Simulation summary

r2SCAN+rVV10 gives C₈H₈Cl₂CoN₄ (space group No. 98) a shear modulus of 11.8 GPa, a Young's modulus of elasticity of 30.0 GPa, a Poisson's coefficient ν of 0.27, a density ρ of 1.84 g cm⁻³, a hydrostatic bulk modulus of 18.3 GPa and a Ranganathan–Ostoja-Starzewski anisotropy index of 0.84.
r²SCAN gives AlNaP₃Sr₂ (space group No. 12) a mean Na Bader volume of 10.0 Å3, a mean Sr Bader volume of 19.7 Å3, a mean Al Bader volume of 6.4 Å3 and a mean P Bader volume of 37.4 Å3.
r2SCAN+U predicts that CrLiO₇V₂ (space group No. 5) has a paramagnetic Curie temperature θ_p of 7.7 K.
r²SCAN predicts that Ag₂AuZn₂ (space group No. 71) has a formation energy per atom of -0.05 eV/atom.
r²SCAN gives Mg₃Rh₄Ti (space group No. 166) a Ti 3d orbital occupancy per atom of 2.7, a centroid of the occupied Ti 3d PDOS (E_F = 0) of -2.58 eV, a Rh 4d orbital occupancy per atom of 8.7 and a centroid of the occupied Rh 4d PDOS (E_F = 0) of -2.32 eV.
r2SCAN+rVV10 gives Rb3La2NpSe6 (space group C2/m) a valence band edge splitting ΔE_v between spin channels of 1.25 eV and an energy of the other spin channel's band edge above the conduction band minimum of 0.14 eV.
r2SCAN+rVV10 shifted to the HSE06 gap predicts that C₄H₇InO₅ (space group No. 63) has an optical absorption edge at 1 μm⁻¹ (direct transitions only) of 6.91 eV, a calculated optical absorption onset relative to E_g of 0.64 eV, an optical absorption edge at 10 μm⁻¹ (direct transitions only) of 7.18 eV, a coefficient of direct absorption for 589 nm light of 0.00 per μm and a maximum theoretical PV efficiency for a 0.5-micrometer-thick absorber (direct absorption only) of 0.0 %.
r2SCAN+rVV10 gives C₇H₆O₄ (space group No. 2) an average Bader charge of C of 0.39 e, an average Bader charge of H of 0.36 e and an average Bader charge of O of -1.23 e.